First-principles data

With a dielectric-dependent hybrid + spin-orbit coupling, we obtain for β-Ga2O3/β-Al1.25In0.5Ga0.25O3 on β-Ga2O3(−201) a conduction band offset of β-Al₁.₂₅In₀.₅Ga₀.₂₅O₃ with respect to β-Ga₂O₃ of 0.624 eV, a calculated E_g(β-Ga₂O₃) of 5.05 eV and a calculated E_g(β-Al₁.₂₅In₀.₅Ga₀.₂₅O₃) of 5.59 eV.
With r2SCAN+rVV10 with HSE06 band edges, we obtain for Ag(111) on YF3(111) (β-YF3 structure) an n-type barrier height of 4.14 eV.
With r2SCAN+rVV10, we obtain for Ag₂O (110) with an Au (110) overlayer, lattice match 2 (remark: this method failed a lab check: work of separation) a work of separation W_sep of 1.69 J/m2.
With r2SCAN+rVV10, we obtain for P-3m1 PtTe2(0001) on P63/mmc MoS2(0001) a shortest interatomic distance across the interface of 3.46 angstrom and an interface dipole of -0.151 eV.
With r2SCAN meta-GGA, we obtain for double perovskite Ca₂AlTaO₆ a smallest commensurate supercell area on 4H-SiC(0001) with strain ≤ 2% of 49 Å² and an epitaxial strain on 4H-SiC(0001) at the optimal simple lattice match of 13.5 %.
With r2SCAN+rVV10, we obtain for PdAs₂ (111) with a Mg (0001) overlayer a work of separation W_sep of 2.04 J/m2, a shortest interatomic distance across the interface of 2.54 angstrom and a contact potential difference Φ(Mg) − Φ(PdAs₂) of -0.657 eV.
With r2SCAN+rVV10, we obtain for MoSe₂ (0001) with a Cu₂CdGeSe₄ (001) overlayer a work of separation W_sep of 0.343 J/m2, a shortest interatomic distance across the interface of 2.54 angstrom and an interface dipole of 0.292 eV.
With r2SCAN+rVV10, we obtain for cubic HfO₂ (111) with a PdTe₂ (0001) overlayer a shortest interatomic distance across the interface of 3.13 angstrom and an interface dipole of 0.0715 eV.
With r2SCAN+rVV10, we obtain for RaF₂ (111) with a GaP (111)B overlayer a work of separation W_sep of 0.359 J/m2, a shortest interatomic distance across the interface of 1.93 angstrom and an interface dipole of -0.424 eV.
With r2SCAN with hybrid band edges, we obtain for a Sc₀.₈Ti₀.₂O₁.₆/4H-SiC stack (remark: a learned potential made the glass; this method failed a lab check: barrier for electrons) a conduction band offset (CBO, Sc₀.₈Ti₀.₂O₁.₆ relative to 4H-SiC) of 0.250 eV.
Calculations on Fm-3m HfN(100) on Pnma LaAsTe(001) with r2SCAN+rVV10 with HSE06 band edges (remark: this method failed a lab check: a barrier's change between two metals on one substrate) yield an n-type barrier height of -0.0221 eV and a p-type barrier height of 0.477 eV.
With r2SCAN+rVV10 with HSE06 band edges, we obtain for a GeAsSe (001)/ferroelectric orthorhombic HfO₂ (100) stack a valence band offset of GeAsSe with respect to HfO₂ of 1.95 eV and a conduction band offset of GeAsSe with respect to HfO₂ of -1.82 eV.